[HSE06] beta-Si3N4, Ag in an interstitial position (Ag_i), charge -2, spin 1/2, about Cs symmetry, nucleus: N with 3 Si at 1.69 to 1.83 Å, 1.83 Å from the atom with the most spin, mean of 2 alike (remark: this charge is never the stable one): isotropic part of the nitrogen-14 hyperfine tensor = 8.94 MHz, ¹⁴N anisotropic hyperfine constant b (A∥ = a + 2b) = 1.24 MHz, ¹⁴N nuclear quadrupole coupling constant = -1.99 MHz, asymmetry of the EFG tensor = 0.20, net spin within the atom's Voronoi cell = 0.030 electrons, s-orbital spin population in the atom's PAW sphere = 0.003 electrons
[HSE06] c-BN, C–H complex (C_B–H_i), charge -1, spin 1/2, about Cs symmetry, nucleus: N with 1 C at 1.44 Å and 3 B at 1.53 to 1.61 Å, 1.44 Å from the atom with the most spin, mean of 2 alike (remark: this charge is never the stable one): isotropic part of the nitrogen-14 hyperfine tensor = 9.13 MHz, ¹⁴N anisotropic hyperfine constant b (A∥ = a + 2b) = 1.78 MHz, ¹⁴N nuclear quadrupole coupling constant = 1.84 MHz, asymmetry of the EFG tensor = 0.35, net spin within the atom's Voronoi cell = 0.029 electrons, s-orbital spin population in the atom's PAW sphere = 0.003 electrons